Simulation summary

a single Au adatom at an A step (with a square microfacet) of Rh(111) was studied in DFT (PBEsol), where its dNN(Rh) at the step foot equals 2.68 Å, its Bader net atomic charge at the bottom of the step equals -0.20 e and its Hirshfeld spin moment, absolute value, at the step's foot equals 0.00 Bohr magnetons.